With HSE, we obtain for a near-interface H-decorated N_C defect in the polar-face SiO2/4H-SiC stack (3.9 Å into the 4H-SiC from interface 1, the Si face, (0001), of 4H-SiC against SiO2) (remark: one site in one model; the passivant doesn't stay bonded at the defect) a total spin magnetic moment (q = 0) of 0.00 Bohr magnetons.